Task: estimate the DFT (r2SCAN) result for brittle cleavage on a (111) plane containing an interstitial fluorine layer in Si in Fd-3m (1.95 F per nm² or 1 per 4 primitive cells of the plane, neutral cell, cut between atomic planes 2.36 Å apart) (remark: on a k-mesh that may miss the band edges).
Answer: calculated band gap (rigidly separated, far apart) 0.27 eV